Computed values

Crystal & System & Method & Remark & Result \\
\hline
otherwise hydrogen-terminated Si(110) surface & band of the Si-Cl stretch of Cl bonded to Si (one mode per cell) at the reacting site before the step SiH2Cl* → SiH* + HCl(g) (at two bonded surface atoms (Si-SiH2Cl and Si-H)), cell area 1.3 nm² & r2SCAN+rVV10 & - & harmonic frequency 531 cm^-1; harmonic wavenumber with deuterium substituted for hydrogen 521 cm^-1 \\
α-cristobalite SiO2(101) with 4.9 NH2 per nm² & band of the twist of CH2 bonded to C and N (3 modes per cell) at the reacting site after the step N-H* + Hf(NEtMe)4 → N-Hf(NEtMe)3* + HNEtMe, 1.6 nm² cell & rev-vdW-DF2 & such values missed their lab check in r2SCAN+rVV10; one of several forms of this termination; the product may have lower forms & intensity-weighted centroid of the harmonic frequencies 1283 cm^-1 \\
β-Si3N4(0001) with 6.0 NH2 and 6.0 NH per nm² & band of the bend of NH bonded to two Si (the lower in wavenumber of 2 such; one mode per cell) at the reacting site before the step N-H* + Hf(NEtMe)4 → N-Hf(NEtMe)3* + HNEtMe, 1.5 nm² cell & rev-vdW-DF2 & such values missed their lab check in r2SCAN+rVV10 & harmonic frequency 785 cm^-1 \\
hydroxylated m-HfO$_2$($\bar{1}$11) with 2.3 terminal and 2.3 bridging OH groups per nm² & band of the O-H stretch of hydrogen-bonded OH bonded to two Hf (2 modes per cell) at the reacting site before the step O-H* + HfBr4 → O-HfBr3* + HBr, cell area 1.3 nm² & GGA-PBEsol & such values missed their lab check in r2SCAN+rVV10 & intensity-weighted centroid of the harmonic frequencies 2684 cm^-1 \\